Calculations on SrIr2 (space group #227) with DFT-r2SCAN yield a volume per atom of 19.0 Å^3/atom.
Calculations on PrSmThAl4 (space group Imm2) with DFT-r2SCAN yield a volume per atom of 26.1 Å^3/atom.
Calculations on TlPO3 (space group #20) with r2SCAN+rVV10 yield a volume per atom of 16.0 Å^3/atom.
Calculations on Al4Si2C5 (space group #166) with DFT-r2SCAN yield a volume per atom of 11.0 Å^3/atom.
With DFT-r2SCAN, we obtain for KBa3SbO6 (space group R-3c) a volume per atom of 17.4 Å^3/atom.
With r2SCAN+rVV10, we obtain for Th5O8Te2 (space group I4/mmm) a volume per atom of 18.1 Å^3/atom.
With r2SCAN+rVV10, we obtain for La2ThBi3 (space group #71) a volume per atom of 35.3 Å^3/atom.
Calculations on ScGeSbO6 (space group #149) with DFT-r2SCAN yield a volume per atom of 11.1 Å^3/atom.
With DFT-r2SCAN, we obtain for LaIrGa (space group #129) a volume per atom of 22.6 Å^3/atom.
Calculations on RbAuF6 (space group #148) with DFT-r2SCAN yield a volume per atom of 15.8 Å^3/atom.
Calculations on HgAlP3O9 (space group #188) with DFT-r2SCAN yield a volume per atom of 13.2 Å^3/atom.
With DFT-r2SCAN, we obtain for ordered Ba0.5Sr0.5SiO3 (space group #4) a volume per atom of 15.1 Å^3/atom.